DFT results

Formula	Space group	System	Theory	Remark	Result
monoclinic (P21/c) ZrO2	-	clamped to the polar phase's (001) plane at -2% biaxial strain, in its own lowest orientation	r²SCAN+rVV10	-	mean Bader charge of Zr 2.68 e; mean Bader charge of O -1.34 e
m-HfO2 (P21/c) with 50 cat.% Zr filling consecutive cation layers one by one along the polar phase's a axis	-	variable-cell relaxation to zero stress, Hf16Zr16O64 supercell	r²SCAN+rVV10	-	mean Bader charge of Zr 2.68 e; mean Bader charge of Hf 2.72 e; mean Bader charge of O -1.35 e
polar orthorhombic (Pca21) ZrO2 with S on 6.25% of the anion sites	-	variable-cell relaxation to zero stress, Zr32O60S4 supercell	r²SCAN+rVV10	-	mean Bader charge of Zr 2.65 e; mean Bader charge of O -1.34 e; mean Bader charge of S -1.13 e
monoclinic P21/c phase of ZrO2 with 1.56% uncompensated vacancies on the O sublattice	-	pseudomorphic to the polar phase's (111) plane biaxially strained by +2%, adopting its own minimum-energy orientation, Zr32O63 cell	r²SCAN+rVV10	-	mean Bader charge of Zr 2.64 e; mean Bader charge of O -1.34 e
monoclinic P21/c phase of ZrO2 with 3.12% uncompensated vacancies on the O sublattice	-	pseudomorphic to the polar phase's (111) plane biaxially strained by 0%, adopting its own minimum-energy orientation, Zr32O62 cell	r²SCAN+rVV10	the monoclinic phase is strongly distorted	mean Bader charge of Zr 2.61 e; mean Bader charge of O -1.35 e
tetragonal (P42/nmc) ZrO2 with Se on 6.25% of the anion sites	-	variable-cell relaxation to zero stress, Zr32O60Se4 supercell	r²SCAN+rVV10	the tetragonal cell is distorted, and is tetragonal only on average	mean Bader charge of Zr 2.64 e; mean Bader charge of O -1.34 e; mean Bader charge of Se -1.03 e
non-polar orthorhombic (Pbcn) HfO2 with Zr on 25% of the cation sites, with the dopants filling adjacent cation planes in turn, normal to the polar phase's c axis	-	variable-cell relaxation to zero stress, Hf24Zr8O64 supercell	r²SCAN+rVV10	-	mean Bader charge of Zr 2.71 e; mean Bader charge of Hf 2.74 e; mean Bader charge of O -1.37 e
ZrB2	P6/mmm	-	r2SCAN meta-GGA	-	mean Bader charge of Zr 1.65 e; mean Bader charge of B -0.83 e
N-doped tetragonal (P42/nmc) ZrO2 with N on 3.12% of anion sites and charge-compensating O vacancies on 1.56% of O sites	-	pseudomorphic to the polar phase's (111) plane biaxially strained by +2%, adopting its own minimum-energy orientation, Zr32O61N2 cell	r²SCAN+rVV10	the tetragonal cell is distorted, and is tetragonal only on average	mean Bader charge of Zr 2.68 e; mean Bader charge of O -1.35 e; mean Bader charge of N -1.75 e